DFT results

## α-Al₂O₃(0001), hydroxylated, 15.3 bridging OH groups/nm², reaction (O)2Al(OiPr)* + H2O → (O)2Al(OH)* + iPrOH (co-reactant's ligand exchange; following O-H* + AlMe2(OiPr) → O-AlMe(OiPr)* + CH4 and then O-H* + O-AlMe(OiPr)* → (O)2Al(OiPr)* + CH4; the grafted Al is bonded to one Al, two O and one OH of the surface), 1.37 nm² simulation cell
r2SCAN+rVV10 results
remark: this method missed its lab check on barriers
activation barrier relative to the adsorbed state: 0.63 eV
transition state energy with respect to the isolated reactants: -0.19 eV
energy barrier of the reverse surface reaction, from adsorbed products: 0.40 eV
overall energy barrier including desorption (largest rise from any state to a later one): 0.98 eV

## the third transition state in the aqueous cleavage of the B-O bond of B(OH)2-OSi(OH)3 (a cluster model of borosilicate glass) by HF with H3O⁺, 3 further explicit waters, etchant at 1 mol/L, its parts already together, associative path; at this point: B-O breaks and 2 H transfers
B3LYP-D4/C-PCM results
interatomic distance r(B-O) for the bond to the departing group: 1.956 angstrom
magnitude of the unstable-mode frequency: 207 1/cm